Relaxed structures from a DFT study of Au on Si's site next to Ge on Si's site in Si (Fd-3m)

They can include metastable forms and reference structures, such as a clean host or a free molecule. Learned potentials proposed many of the starting structures, and made any amorphous part.

A periodic cell (AuGeSi214, charge -1), relaxed in HSE06:
216
Lattice="16.3327 0 0 0 0 16.3327 0 -16.3327 0" pbc="T T T"
Si 0.681 -15.649 0.684
Si 6.14 -15.647 0.694
Si 11.567 -15.649 0.684
Si 3.402 -12.921 0.682
Si 8.85 -12.927 0.677
Si 14.291 -12.919 0.684
Si 0.679 -10.201 0.672
Si 6.125 -10.208 0.68
Si 11.571 -10.203 0.675
Si 3.401 -7.49 0.676
Si 8.847 -7.485 0.68
Si 14.292 -7.493 0.672
Si 0.681 -4.775 0.685
Si 6.122 -4.766 0.678
Si 11.57 -4.772 0.682
Si 3.405 -2.044 0.685
Si 8.834 -2.045 0.694
Si 14.29 -2.044 0.684
Si 4.764 -14.285 2.039
Si 10.209 -14.286 2.042
Si 15.652 -14.284 2.041
Si 2.041 -11.555 2.037
Si 7.486 -11.569 2.041
Si 12.931 -11.557 2.044
Si 4.763 -8.846 2.042
Si 10.209 -8.847 2.041
Si 15.652 -8.847 2.04
Si 2.041 -6.136 2.045
Si 7.486 -6.124 2.042
Si 12.931 -6.137 2.038
Si 4.763 -3.407 2.043
Si 10.207 -3.408 2.039
Si 15.652 -3.409 2.041
Si 2.043 -0.68 2.041
Si 7.488 -0.68 2.04
Si 12.929 -0.68 2.041
Si 3.406 -15.648 3.397
Si 8.833 -15.647 3.388
Si 14.291 -15.649 3.398
Si 0.681 -12.915 3.394
Si 6.122 -12.927 3.405
Si 11.571 -12.922 3.4
Si 3.401 -10.202 3.407
Si 8.847 -10.208 3.403
Si 14.292 -10.201 3.41
Si 0.679 -7.494 3.409
Si 6.124 -7.485 3.403
Si 11.571 -7.49 3.407
Si 3.401 -4.771 3.401
Si 8.849 -4.766 3.405
Si 14.29 -4.775 3.397
Si 0.681 -2.044 3.397
Si 6.142 -2.045 3.386
Si 11.564 -2.044 3.395
Si 2.041 -14.278 4.748
Si 12.926 -3.411 4.748
Si 4.801 -0.674 4.727
Si 10.175 -0.685 4.73
Si 7.488 -14.285 4.763
Si 12.926 -14.289 4.757
Si 4.76 -11.566 4.767
Si 10.212 -11.564 4.766
Si 15.648 -11.571 4.769
Si 2.037 -8.853 4.778
Si 7.486 -8.846 4.764
Si 12.934 -8.84 4.777
Si 4.76 -6.129 4.768
Si 10.211 -6.127 4.767
Si 15.656 -6.124 4.766
Si 2.045 -3.402 4.758
Si 7.484 -3.407 4.764
Si 15.653 -0.681 4.754
Si 0.688 -15.643 6.101
Si 6.131 -15.648 6.122
Si 11.512 -15.645 6.067
Si 3.4 -12.931 6.127
Si 8.845 -12.921 6.126
Si 14.299 -12.949 6.13
Si 0.677 -10.222 6.141
Si 6.12 -10.202 6.126
Si 11.578 -10.212 6.133
Si 3.393 -7.48 6.134
Si 8.851 -7.49 6.126
Si 14.294 -7.473 6.14
Si 6.126 -4.771 6.127
Si 11.571 -4.762 6.127
Si 0.672 -4.747 6.127
Si 3.464 -2.046 6.063
Si 8.843 -2.044 6.122
Si 14.275 -2.041 6.101
Si 12.835 -0.695 7.392
Si 2.157 -0.638 7.37
Si 15.619 -14.358 7.497
Si 4.779 -14.278 7.487
Si 10.202 -14.289 7.481
Si 2.02 -11.606 7.507
Si 7.491 -11.555 7.486
Si 12.935 -11.585 7.49
Si 4.749 -8.853 7.491
Si 10.221 -8.841 7.49
Si 15.652 -8.847 7.495
Si 2.035 -6.107 7.492
Si 7.482 -6.136 7.487
Si 12.946 -6.093 7.506
Si 4.769 -3.402 7.482
Si 10.198 -3.41 7.487
Si 15.656 -3.356 7.479
Si 7.487 -0.68 7.484
Si 14.194 -15.771 8.752
Si 3.427 -15.643 8.839
Si 8.844 -15.649 8.846
Si 6.133 -12.915 8.847
Si 3.387 -10.222 8.85
Si 8.856 -10.201 8.848
Si 6.118 -7.494 8.848
Si 8.843 -4.775 8.847
Si 6.13 -2.044 8.847
Si 11.553 -2.041 8.839
Ge 0.773 -1.914 8.755
Si 0.663 -13 8.864
Si 11.574 -12.947 8.854
Si 14.297 -10.222 8.852
Si 0.675 -7.473 8.853
Si 11.582 -7.475 8.85
Si 3.4 -4.747 8.856
Si 14.299 -4.703 8.865
Si 2.031 -14.358 10.241
Si 12.94 -14.356 10.175
Si 7.487 -14.284 10.208
Si 4.759 -11.571 10.212
Si 10.213 -11.572 10.203
Si 15.652 -11.602 10.208
Si 2.032 -8.847 10.208
Si 7.487 -8.847 10.208
Si 12.94 -8.848 10.208
Si 4.761 -6.124 10.204
Si 10.213 -6.122 10.213
Si 15.652 -6.094 10.208
Si 2.049 -3.356 10.204
Si 7.487 -3.41 10.208
Si 12.94 -3.336 10.24
Si 4.773 -0.681 10.207
Si 10.2 -0.68 10.208
Au 15.611 -0.625 10.249
Si 11.555 -15.653 11.576
Si 6.129 -15.649 11.569
Si 14.309 -13 11.551
Si 3.397 -12.949 11.561
Si 8.844 -12.919 11.569
Si 0.675 -10.222 11.563
Si 6.117 -10.201 11.568
Si 11.586 -10.222 11.566
Si 3.387 -7.473 11.566
Si 8.856 -7.493 11.568
Si 14.296 -7.473 11.564
Si 6.13 -4.775 11.57
Si 0.662 -4.703 11.561
Si 11.575 -4.745 11.562
Si 3.427 -2.041 11.585
Si 8.844 -2.044 11.57
Si 0.775 -15.771 11.666
Si 14.198 -1.923 11.662
Si 15.685 -14.356 12.92
Si 4.77 -14.289 12.935
Si 10.2 -14.285 12.927
Si 2.037 -11.585 12.925
Si 7.484 -11.557 12.929
Si 12.952 -11.607 12.909
Si 10.223 -8.854 12.925
Si 4.751 -8.84 12.926
Si 15.652 -8.848 12.92
Si 2.022 -6.093 12.914
Si 7.49 -6.137 12.929
Si 12.935 -6.108 12.925
Si 4.779 -3.411 12.934
Si 10.202 -3.404 12.935
Si 15.62 -3.336 12.92
Si 7.487 -0.68 12.931
Si 2.135 -0.695 13.025
Si 12.837 -0.669 13.023
Si 14.284 -15.654 14.305
Si 3.46 -15.645 14.348
Si 8.843 -15.649 14.293
Si 0.674 -12.947 14.286
Si 6.128 -12.922 14.289
Si 11.573 -12.933 14.287
Si 3.395 -10.212 14.283
Si 8.852 -10.203 14.289
Si 14.294 -10.222 14.275
Si 0.677 -7.475 14.278
Si 6.12 -7.49 14.289
Si 11.578 -7.482 14.282
Si 3.4 -4.762 14.289
Si 8.845 -4.772 14.29
Si 14.298 -4.745 14.285
Si 0.689 -2.041 14.307
Si 6.133 -2.044 14.296
Si 11.512 -2.048 14.348
Si 4.761 -11.564 15.648
Si 10.212 -11.568 15.648
Si 15.657 -11.572 15.647
Si 12.935 -8.854 15.638
Si 2.038 -8.841 15.64
Si 4.76 -6.127 15.649
Si 10.212 -6.13 15.649
Si 15.648 -6.122 15.647
Si 2.047 -14.289 15.658
Si 7.485 -14.286 15.651
Si 12.933 -14.285 15.66
Si 7.486 -8.847 15.651
Si 2.04 -3.41 15.662
Si 7.489 -3.408 15.653
Si 12.925 -3.404 15.658
Si 4.797 -0.685 15.685
Si 10.176 -0.675 15.685
Si 15.652 -0.68 15.66

A periodic cell (AuGeSi214, net moment 3 μB), relaxed in HSE06:
216
Lattice="16.3327 0 0 0 0 16.3327 0 -16.3327 0" pbc="T T T"
Si 6.124 -15.652 0.68
Si 11.568 -15.653 0.68
Si 0.68 -15.636 0.696
Si 3.402 -12.93 0.68
Si 8.847 -12.93 0.681
Si 14.29 -12.929 0.681
Si 0.681 -10.208 0.681
Si 6.124 -10.208 0.681
Si 11.568 -10.208 0.681
Si 3.402 -7.486 0.68
Si 8.847 -7.487 0.681
Si 14.29 -7.496 0.691
Si 0.678 -4.771 0.689
Si 6.126 -4.765 0.681
Si 11.558 -4.765 0.691
Si 3.419 -2.042 0.696
Si 8.847 -2.041 0.681
Si 14.284 -2.044 0.689
Si 4.763 -14.292 2.041
Si 10.208 -14.291 2.041
Si 2.042 -11.569 2.042
Si 7.486 -11.569 2.042
Si 12.929 -11.569 2.042
Si 15.653 -8.854 2.049
Si 4.764 -8.847 2.041
Si 10.208 -8.847 2.042
Si 2.042 -6.13 2.047
Si 7.486 -6.126 2.042
Si 12.93 -6.125 2.042
Si 10.201 -3.402 2.049
Si 15.652 -3.402 2.045
Si 2.04 -0.682 2.042
Si 7.486 -0.68 2.042
Si 12.925 -0.68 2.046
Si 15.65 -14.28 2.053
Si 4.775 -3.405 2.053
Si 3.402 -15.652 3.402
Si 8.847 -15.652 3.402
Si 14.29 -15.651 3.404
Si 0.682 -12.924 3.408
Si 6.124 -12.93 3.402
Si 11.568 -12.93 3.402
Si 3.403 -10.208 3.402
Si 8.847 -10.208 3.403
Si 14.289 -10.211 3.406
Si 0.68 -7.489 3.406
Si 6.125 -7.487 3.402
Si 11.569 -7.486 3.403
Si 3.404 -4.765 3.404
Si 8.844 -4.765 3.406
Si 14.291 -4.764 3.404
Si 0.681 -2.042 3.405
Si 6.13 -2.04 3.408
Si 11.565 -2.042 3.406
Si 2.042 -14.291 4.764
Si 7.486 -14.291 4.763
Si 12.929 -14.29 4.764
Si 4.764 -11.569 4.763
Si 10.208 -11.569 4.764
Si 15.652 -11.568 4.765
Si 2.043 -8.849 4.765
Si 7.486 -8.847 4.764
Si 12.929 -8.847 4.764
Si 4.764 -6.126 4.764
Si 10.208 -6.125 4.764
Si 15.652 -6.126 4.764
Si 2.042 -3.403 4.764
Si 7.487 -3.403 4.765
Si 12.929 -3.403 4.764
Si 4.764 -0.68 4.764
Si 10.206 -0.68 4.765
Si 15.652 -0.68 4.764
Si 0.681 -15.652 6.124
Si 6.124 -15.652 6.124
Si 11.568 -15.651 6.124
Si 3.403 -12.93 6.124
Si 8.847 -12.93 6.125
Si 14.289 -12.927 6.122
Si 0.682 -10.211 6.122
Si 6.125 -10.208 6.125
Si 11.568 -10.208 6.125
Si 3.403 -7.487 6.124
Si 8.847 -7.486 6.125
Si 14.29 -7.486 6.125
Si 0.681 -4.764 6.124
Si 6.128 -4.765 6.122
Si 11.569 -4.764 6.125
Si 3.403 -2.041 6.124
Si 8.844 -2.041 6.122
Si 14.291 -2.041 6.124
Si 4.764 -14.291 7.486
Si 10.208 -14.291 7.486
Si 15.653 -14.284 7.479
Si 2.043 -11.568 7.484
Si 7.486 -11.569 7.486
Si 12.929 -11.568 7.486
Si 15.651 -8.854 7.478
Si 4.764 -8.847 7.486
Si 10.209 -8.846 7.487
Si 2.042 -6.125 7.485
Si 7.486 -6.125 7.486
Si 12.931 -6.124 7.487
Si 4.771 -3.402 7.479
Si 10.201 -3.404 7.478
Si 15.652 -3.403 7.484
Si 2.041 -0.681 7.486
Si 7.487 -0.68 7.484
Si 12.93 -0.68 7.485
Si 3.402 -15.653 8.846
Si 8.847 -15.651 8.846
Si 14.29 -15.642 8.836
Si 0.68 -12.926 8.843
Si 6.125 -12.93 8.846
Si 11.569 -12.929 8.846
Si 3.403 -10.208 8.846
Si 8.847 -10.207 8.846
Si 14.29 -10.208 8.847
Si 0.682 -7.498 8.835
Si 6.125 -7.486 8.846
Si 11.57 -7.485 8.848
Si 3.413 -4.765 8.836
Si 8.847 -4.764 8.847
Si 14.293 -4.762 8.847
Si 0.679 -2.043 8.846
Si 6.128 -2.042 8.843
Si 11.557 -2.04 8.835
Si 2.042 -14.286 10.203
Si 7.486 -14.29 10.207
Si 12.93 -14.29 10.208
Si 4.764 -11.569 10.207
Si 10.208 -11.568 10.207
Si 15.652 -11.568 10.207
Si 2.042 -8.848 10.207
Si 7.486 -8.847 10.207
Si 12.931 -8.846 10.209
Si 4.764 -6.125 10.208
Si 10.209 -6.124 10.209
Si 15.652 -6.138 10.195
Si 2.052 -3.402 10.196
Si 7.486 -3.403 10.207
Si 12.917 -3.403 10.195
Si 4.769 -0.68 10.203
Si 10.207 -0.68 10.207
Si 15.653 -0.67 10.196
Si 0.729 -4.816 11.517
Si 14.239 -1.993 11.517
Si 6.126 -15.651 11.568
Si 0.678 -15.644 11.562
Si 11.558 -15.642 11.567
Si 3.403 -12.929 11.568
Si 8.844 -12.927 11.567
Si 14.291 -12.929 11.569
Si 0.681 -10.209 11.568
Si 6.128 -10.211 11.567
Si 11.569 -10.208 11.568
Si 3.413 -7.496 11.567
Si 8.847 -7.486 11.568
Si 14.293 -7.486 11.571
Si 6.126 -4.764 11.569
Si 11.569 -4.762 11.571
Si 3.411 -2.044 11.562
Si 8.846 -2.041 11.568
Si 4.775 -14.28 12.928
Si 10.201 -14.284 12.931
Si 15.652 -14.288 12.93
Si 2.042 -11.568 12.93
Si 7.487 -11.568 12.93
Si 12.929 -11.568 12.93
Si 4.771 -8.854 12.931
Si 10.201 -8.854 12.929
Si 15.652 -8.849 12.93
Si 2.052 -6.136 12.931
Si 7.486 -6.126 12.93
Si 12.917 -6.138 12.93
Si 4.767 -3.402 12.93
Si 10.206 -3.403 12.93
Au 15.61 -3.444 12.888
Si 7.486 -0.68 12.929
Si 12.918 -0.67 12.931
Si 2.075 -0.647 12.901
Si 8.847 -15.652 14.291
Si 3.419 -15.636 14.291
Si 14.284 -15.644 14.289
Si 0.681 -12.928 14.291
Si 6.131 -12.924 14.292
Si 11.565 -12.926 14.291
Si 3.403 -10.208 14.291
Si 8.844 -10.211 14.292
Si 14.291 -10.208 14.291
Si 0.679 -7.487 14.29
Si 6.128 -7.489 14.291
Si 11.557 -7.498 14.292
Si 3.411 -4.771 14.289
Si 8.846 -4.764 14.291
Si 14.24 -4.815 14.339
Ge 0.734 -1.988 14.345
Si 6.127 -2.042 14.291
Si 11.568 -2.043 14.29
Si 2.04 -14.291 15.651
Si 7.486 -14.291 15.652
Si 12.925 -14.286 15.652
Si 4.764 -11.569 15.653
Si 10.206 -11.568 15.653
Si 15.652 -11.568 15.653
Si 2.041 -8.847 15.651
Si 7.487 -8.849 15.653
Si 12.93 -8.848 15.652
Si 4.769 -6.13 15.652
Si 10.207 -6.125 15.652
Si 15.653 -6.136 15.662
Si 2.075 -3.431 15.686
Si 7.486 -3.403 15.653
Si 12.919 -3.402 15.662
Si 4.764 -0.682 15.651
Si 10.208 -0.681 15.651
Si 15.623 -0.647 15.686

A periodic cell (AuGeSi214, charge +1, net moment 2 μB), relaxed in HSE06:
216
Lattice="16.3327 0 0 0 0 16.3327 0 -16.3327 0" pbc="T T T"
Si 11.574 -15.661 0.671
Si 0.789 -15.609 0.723
Si 6.132 -15.648 0.683
Si 3.426 -12.907 0.688
Si 8.852 -12.932 0.679
Si 14.301 -12.934 0.67
Si 0.682 -10.207 0.681
Si 6.133 -10.204 0.684
Si 11.572 -10.213 0.679
Si 3.404 -7.49 0.684
Si 8.843 -7.493 0.684
Si 14.288 -7.492 0.683
Si 0.671 -4.79 0.703
Si 6.13 -4.765 0.684
Si 11.547 -4.787 0.688
Si 14.247 -2.15 0.724
Si 3.43 -2.032 0.703
Si 8.846 -2.043 0.681
Si 4.771 -14.289 2.043
Si 10.215 -14.295 2.037
Si 15.654 -14.296 2.036
Si 2.045 -11.564 2.042
Si 7.492 -11.57 2.04
Si 12.934 -11.576 2.037
Si 10.209 -8.853 2.04
Si 4.768 -8.848 2.044
Si 15.653 -8.85 2.043
Si 7.487 -6.129 2.044
Si 12.928 -6.131 2.043
Si 10.204 -3.406 2.042
Si 7.489 -0.681 2.043
Si 12.935 -0.681 2.036
Si 2.048 -6.138 2.055
Si 4.778 -3.408 2.055
Si 15.659 -3.432 2.074
Si 2.072 -0.687 2.074
Si 8.852 -15.653 3.399
Si 14.301 -15.661 3.398
Si 3.426 -15.644 3.424
Si 0.692 -12.929 3.402
Si 6.132 -12.928 3.404
Si 11.573 -12.934 3.398
Si 3.406 -10.206 3.407
Si 8.849 -10.21 3.403
Si 14.292 -10.213 3.399
Si 0.68 -7.494 3.41
Si 6.125 -7.486 3.406
Si 11.568 -7.492 3.404
Si 3.404 -4.765 3.407
Si 8.845 -4.767 3.407
Si 14.283 -4.787 3.424
Si 11.569 -2.052 3.403
Si 0.681 -2.042 3.41
Si 6.133 -2.04 3.41
Si 2.045 -14.29 4.768
Si 7.492 -14.291 4.762
Si 12.934 -14.295 4.756
Si 4.768 -11.569 4.763
Si 10.211 -11.572 4.76
Si 15.653 -11.57 4.762
Si 12.931 -8.853 4.762
Si 2.044 -8.848 4.769
Si 7.487 -8.848 4.764
Si 4.764 -6.125 4.769
Si 10.208 -6.128 4.763
Si 15.655 -6.138 4.776
Si 2.044 -3.405 4.768
Si 7.487 -3.405 4.769
Si 12.93 -3.406 4.768
Si 4.777 -0.683 4.776
Si 10.209 -0.681 4.762
Si 15.655 -0.683 4.768
Si 0.682 -15.651 6.125
Si 11.572 -15.653 6.119
Si 6.133 -15.648 6.128
Si 3.406 -12.925 6.126
Si 8.849 -12.929 6.122
Si 14.292 -12.932 6.119
Si 0.682 -10.207 6.125
Si 6.126 -10.206 6.126
Si 11.568 -10.21 6.122
Si 3.402 -7.484 6.13
Si 8.846 -7.486 6.126
Si 14.288 -7.493 6.128
Si 0.68 -4.765 6.127
Si 6.123 -4.763 6.13
Si 11.565 -4.767 6.126
Si 3.404 -2.041 6.127
Si 8.846 -2.043 6.125
Si 14.29 -2.043 6.125
Si 4.768 -14.288 7.484
Si 10.209 -14.291 7.479
Si 15.653 -14.289 7.482
Si 2.044 -11.563 7.484
Si 7.487 -11.568 7.484
Si 12.931 -11.57 7.479
Si 4.764 -8.845 7.487
Si 10.207 -8.848 7.484
Si 15.652 -8.845 7.486
Si 2.04 -6.122 7.491
Si 7.484 -6.125 7.487
Si 12.927 -6.129 7.484
Si 4.761 -3.401 7.491
Si 10.202 -3.405 7.484
Si 15.651 -3.404 7.484
Si 2.044 -0.678 7.484
Si 7.485 -0.68 7.486
Si 12.928 -0.681 7.482
Si 3.404 -15.648 8.841
Si 8.843 -15.648 8.839
Si 14.288 -15.648 8.839
Si 0.68 -12.922 8.838
Si 6.125 -12.925 8.846
Si 11.567 -12.928 8.84
Si 3.402 -10.202 8.848
Si 8.846 -10.206 8.846
Si 14.288 -10.204 8.839
Si 0.68 -7.482 8.85
Si 6.122 -7.483 8.849
Si 11.565 -7.486 8.846
Si 8.842 -4.763 8.848
Si 14.287 -4.765 8.841
Si 0.678 -2.039 8.84
Si 6.121 -2.041 8.85
Si 11.561 -2.04 8.838
Si 3.399 -4.76 8.853
Si 2.048 -14.276 10.193
Si 7.487 -14.288 10.203
Si 12.928 -14.289 10.201
Si 4.764 -11.563 10.207
Si 10.208 -11.569 10.204
Si 15.655 -11.556 10.194
Si 2.04 -8.841 10.21
Si 7.484 -8.845 10.207
Si 12.927 -8.848 10.203
Si 4.76 -6.12 10.211
Si 10.203 -6.125 10.207
Si 15.641 -6.123 10.209
Si 2.032 -3.393 10.212
Si 7.481 -3.401 10.21
Si 12.916 -3.408 10.193
Si 4.762 -0.669 10.209
Si 10.195 -0.683 10.194
Si 15.65 -0.678 10.197
Si 0.671 -15.629 11.541
Si 11.547 -15.644 11.545
Si 14.283 -12.907 11.545
Si 14.268 -2.032 11.541
Si 6.13 -15.648 11.567
Si 3.404 -12.924 11.567
Si 8.845 -12.925 11.565
Si 0.68 -10.205 11.567
Si 6.123 -10.202 11.569
Si 11.565 -10.206 11.565
Si 3.399 -7.479 11.572
Si 8.842 -7.484 11.569
Si 14.287 -7.49 11.567
Si 0.68 -4.761 11.571
Si 6.118 -4.76 11.572
Si 11.564 -4.765 11.567
Si 3.4 -2.041 11.571
Si 8.844 -2.041 11.567
Si 4.778 -14.276 12.923
Si 10.204 -14.29 12.926
Si 15.659 -14.258 12.899
Si 2.044 -11.564 12.927
Si 7.487 -11.563 12.927
Si 12.93 -11.564 12.926
Si 4.761 -8.841 12.931
Si 10.203 -8.848 12.927
Si 15.65 -8.848 12.928
Si 2.032 -6.12 12.939
Si 7.481 -6.122 12.931
Si 12.916 -6.138 12.924
Si 4.759 -3.393 12.939
Si 10.203 -3.405 12.927
Si 15.576 -3.419 12.913
Si 7.487 -0.678 12.928
Si 12.897 -0.687 12.899
Si 2.059 -0.604 12.912
Si 14.248 -15.609 14.182
Ge 0.734 -2.094 14.237
Si 8.846 -15.651 14.289
Si 3.43 -15.629 14.3
Si 0.681 -12.922 14.29
Si 6.133 -12.922 14.291
Si 11.569 -12.93 14.28
Si 3.404 -10.205 14.291
Si 8.846 -10.207 14.289
Si 14.29 -10.207 14.289
Si 0.678 -7.492 14.293
Si 6.121 -7.482 14.291
Si 11.561 -7.494 14.291
Si 3.4 -4.761 14.291
Si 8.844 -4.765 14.291
Si 14.268 -4.79 14.3
Si 6.131 -2.039 14.293
Si 11.561 -2.042 14.29
Si 2.072 -14.258 15.645
Si 4.777 -11.556 15.649
Si 15.655 -11.564 15.649
Si 10.195 -6.138 15.649
Si 12.897 -3.433 15.645
Si 10.203 -0.683 15.649
Si 7.489 -14.289 15.651
Si 12.936 -14.297 15.65
Si 10.209 -11.57 15.651
Si 2.044 -8.848 15.653
Si 7.485 -8.845 15.652
Si 12.928 -8.85 15.651
Si 4.762 -6.123 15.663
Si 15.65 -6.135 15.654
Si 2.059 -3.419 15.727
Si 7.487 -3.404 15.653
Si 4.775 -0.678 15.654
Au 15.572 -0.601 15.732

A periodic cell (AuGeSi214, charge +1, net moment 2 μB), relaxed in HSE06:
216
Lattice="16.3327 0 0 0 0 16.3327 0 -16.3327 0" pbc="T T T"
Si 0.68 -15.654 0.678
Si 6.118 -15.655 0.677
Si 11.564 -15.65 0.682
Si 3.4 -12.936 0.677
Si 8.842 -12.931 0.68
Si 14.287 -12.925 0.681
Si 0.68 -10.21 0.682
Si 6.123 -10.213 0.68
Si 11.565 -10.209 0.683
Si 3.404 -7.491 0.682
Si 8.846 -7.49 0.683
Si 14.283 -7.508 0.704
Si 0.672 -4.786 0.708
Si 6.13 -4.768 0.681
Si 11.547 -4.771 0.704
Si 3.4 -2.042 0.678
Si 8.845 -2.041 0.682
Si 14.269 -2.05 0.708
Si 4.76 -14.295 2.037
Si 10.203 -14.29 2.042
Si 15.641 -14.292 2.04
Si 2.04 -11.574 2.038
Si 7.484 -11.57 2.042
Si 12.927 -11.567 2.046
Si 4.765 -8.852 2.042
Si 10.208 -8.846 2.045
Si 7.488 -6.128 2.045
Si 12.928 -6.126 2.048
Si 4.762 -3.413 2.04
Si 2.032 -0.69 2.037
Si 7.481 -0.681 2.038
Si 15.655 -8.859 2.055
Si 2.048 -6.139 2.056
Si 10.195 -3.399 2.055
Si 15.65 -3.405 2.052
Si 12.916 -0.674 2.056
Si 3.4 -15.655 3.396
Si 8.842 -15.652 3.4
Si 14.287 -15.65 3.407
Si 0.68 -12.933 3.399
Si 6.123 -12.932 3.4
Si 11.565 -12.929 3.403
Si 3.403 -10.213 3.4
Si 8.846 -10.209 3.403
Si 14.288 -10.211 3.41
Si 0.68 -7.493 3.411
Si 6.125 -7.49 3.403
Si 11.568 -7.487 3.409
Si 3.404 -4.768 3.407
Si 8.843 -4.767 3.41
Si 14.288 -4.767 3.409
Si 0.678 -2.044 3.409
Si 6.122 -2.042 3.399
Si 11.561 -2.042 3.411
Si 2.04 -14.294 4.758
Si 7.484 -14.29 4.762
Si 12.927 -14.286 4.765
Si 4.764 -11.571 4.761
Si 10.207 -11.567 4.765
Si 15.652 -11.57 4.762
Si 2.045 -8.852 4.765
Si 7.488 -8.847 4.765
Si 12.931 -8.845 4.769
Si 4.768 -6.128 4.765
Si 10.21 -6.124 4.769
Si 15.653 -6.126 4.766
Si 2.044 -3.404 4.765
Si 7.485 -3.403 4.762
Si 12.928 -3.401 4.766
Si 4.761 -0.681 4.758
Si 10.203 -0.677 4.765
Si 15.651 -0.678 4.765
Si 0.68 -15.65 6.122
Si 6.123 -15.652 6.119
Si 11.565 -15.648 6.123
Si 3.403 -12.932 6.119
Si 8.846 -12.929 6.123
Si 14.288 -12.922 6.121
Si 0.683 -10.208 6.124
Si 6.126 -10.209 6.123
Si 11.568 -10.205 6.127
Si 3.406 -7.49 6.123
Si 8.849 -7.486 6.127
Si 14.293 -7.483 6.13
Si 0.682 -4.764 6.123
Si 6.133 -4.767 6.121
Si 11.572 -4.762 6.13
Si 3.405 -2.042 6.122
Si 8.846 -2.039 6.124
Si 14.29 -2.04 6.123
Si 4.765 -14.29 7.48
Si 10.208 -14.287 7.486
Si 15.655 -14.277 7.472
Si 2.045 -11.567 7.48
Si 7.487 -11.567 7.485
Si 12.931 -11.563 7.487
Si 4.768 -8.847 7.485
Si 10.211 -8.843 7.489
Si 15.653 -8.845 7.487
Si 2.046 -6.125 7.481
Si 7.492 -6.124 7.487
Si 12.934 -6.12 7.493
Si 4.777 -3.4 7.473
Si 10.209 -3.402 7.487
Si 15.655 -3.4 7.48
Si 2.044 -0.678 7.481
Si 7.487 -0.677 7.48
Si 12.93 -0.676 7.481
Si 3.404 -15.65 8.841
Si 8.845 -15.648 8.842
Si 14.283 -15.628 8.824
Si 0.68 -12.921 8.839
Si 6.125 -12.929 8.842
Si 11.568 -12.923 8.845
Si 3.406 -10.209 8.842
Si 8.849 -10.205 8.846
Si 14.293 -10.202 8.849
Si 0.692 -7.486 8.846
Si 6.132 -7.487 8.845
Si 3.427 -4.771 8.824
Si 8.853 -4.762 8.849
Si 0.682 -2.041 8.838
Si 6.133 -2.042 8.839
Si 11.569 -2.03 8.846
Si 11.574 -7.481 8.851
Si 14.301 -4.754 8.851
Si 2.048 -14.277 10.193
Si 7.487 -14.286 10.205
Si 12.928 -14.284 10.206
Si 4.768 -11.567 10.204
Si 10.21 -11.563 10.208
Si 15.653 -11.566 10.206
Si 2.046 -8.851 10.207
Si 7.492 -8.845 10.208
Si 12.935 -8.839 10.212
Si 4.771 -6.126 10.206
Si 10.216 -6.12 10.212
Si 15.654 -6.12 10.212
Si 2.072 -3.396 10.174
Si 7.489 -3.401 10.206
Si 12.936 -3.401 10.213
Si 4.778 -0.674 10.194
Si 10.204 -0.676 10.207
Si 15.659 -0.65 10.174
Si 0.672 -15.625 11.546
Si 0.789 -4.807 11.525
Si 3.43 -2.051 11.546
Si 14.248 -1.933 11.525
Si 6.13 -15.651 11.565
Si 11.547 -15.628 11.561
Si 3.404 -12.925 11.564
Si 8.843 -12.922 11.565
Si 14.288 -12.923 11.565
Si 0.682 -10.208 11.567
Si 6.133 -10.211 11.565
Si 11.572 -10.202 11.57
Si 3.426 -7.508 11.561
Si 8.853 -7.483 11.57
Si 14.301 -7.481 11.578
Si 6.132 -4.767 11.565
Si 11.574 -4.754 11.578
Si 8.846 -2.04 11.568
Au 15.573 -3.482 12.849
Si 4.762 -14.293 12.919
Si 10.195 -14.277 12.933
Si 15.65 -14.28 12.927
Si 2.044 -11.567 12.928
Si 7.485 -11.57 12.929
Si 12.928 -11.566 12.931
Si 4.777 -8.859 12.932
Si 15.655 -8.852 12.932
Si 10.21 -8.845 12.93
Si 2.072 -6.157 12.936
Si 7.489 -6.126 12.93
Si 12.937 -6.118 12.931
Si 4.775 -3.405 12.927
Si 10.203 -3.4 12.932
Si 2.058 -0.664 12.854
Si 7.487 -0.678 12.928
Si 12.897 -0.65 12.937
Si 3.4 -15.655 14.291
Si 8.845 -15.65 14.29
Si 14.269 -15.624 14.282
Si 0.678 -12.923 14.288
Si 6.122 -12.933 14.29
Si 11.561 -12.921 14.29
Si 3.405 -10.21 14.29
Si 8.847 -10.208 14.293
Si 14.29 -10.208 14.292
Si 0.682 -7.494 14.292
Si 6.133 -7.493 14.29
Si 11.57 -7.485 14.302
Si 3.43 -4.786 14.282
Si 8.846 -4.764 14.292
Ge 0.733 -1.988 14.345
Si 6.131 -2.044 14.288
Si 11.561 -2.04 14.292
Si 14.249 -4.806 14.4
Si 2.032 -14.295 15.642
Si 4.76 -0.69 15.642
Si 7.481 -14.294 15.65
Si 12.916 -14.277 15.658
Si 4.761 -11.574 15.65
Si 10.203 -11.567 15.655
Si 15.651 -11.567 15.654
Si 2.044 -8.851 15.654
Si 7.487 -8.852 15.655
Si 12.93 -8.851 15.656
Si 15.66 -6.158 15.682
Si 4.778 -6.139 15.658
Si 10.204 -6.125 15.656
Si 2.059 -3.478 15.669
Si 7.487 -3.404 15.654
Si 12.897 -3.395 15.682
Si 10.203 -0.678 15.654
Si 15.577 -0.662 15.67
